crystal, space group, method, bulk modulus [GPa]
MgRbP, P4/nmm, PET-MAD-S 1.6 (machine-learned potential), 29
CsLiO2Cl, Cm, SevenNet-0 (machine-learned potential), 15